DFT results

DFT (LDA) gives HfZrSiGeO8 (I-4m2) an orientationally averaged effective hole mass (harmonic average) of 2.460 mₑ.

DFT-PBEsol predicts that RbLi2AsBr6 (R-3) has an orientationally averaged effective hole mass (harmonic average) of 2.140 mₑ, a Voigt–Reuss–Hill shear modulus of 7.24 GPa, a Hill Young's modulus E$_{H}$ of 18.42 GPa, an elastic stiffness coefficient c$_{11}$ of 31.62 GPa and an elastic stiffness coefficient c$_{12}$ of 9.38 GPa.

optB88-vdW predicts that SnTiSiGeO$_{7}$ (P1) has an orientationally averaged effective hole mass (harmonic average) of 1.599 mₑ.

HSE06+D3(BJ) predicts that Cu$_{2}$SnSiO$_{6}$ (Pmm2) (remark: not the ground state) has an orientationally averaged effective hole mass (harmonic average) of 1.580 mₑ and a maximum local spin moment of 0.773 μB.

DFT-PBEsol gives HfAuAl (F$\bar{4}$3m) (remark: doubtful: two programs disagree under PBEsol) an orientationally averaged effective hole mass (harmonic average) of 1.014 mₑ.

DFT-r2SCAN gives AlPTeSe$_{3}$ (P1) (remark: doubtful) an orientationally averaged effective hole mass (harmonic average) of 0.783 mₑ.

DFT-PBEsol gives CdInGaSiO$_{6}$ (R3) (remark: doubtful) an orientationally averaged effective hole mass (harmonic average) of 2.153 mₑ.

r²SCAN+D4 predicts that ZnIn$_{3}$AsTe$_{4}$ (P1) has an orientationally averaged effective hole mass (harmonic average) of 0.227 mₑ.